crystal  space group  system  functional  DOS within ~0.4 eV of EF [states/eV per atom]
Ti  P6/mmm  neutral H interstitial, 36-atom cell  GGA-PBEsol  1.102